Q: What does PBE+D3 give for cubic CdF<sub>2</sub>?
A: The electronic permittivity is 2.85.
As measured, CdF2 (Fm-3m) has an electronic permittivity of 2.4 (fluorite, 80 K).

Q: What does PBE+U give for scheelite-type BaMoO<sub>4</sub> (I4<sub>1</sub>/a, #88)?
A: The electronic permittivity is 3.50.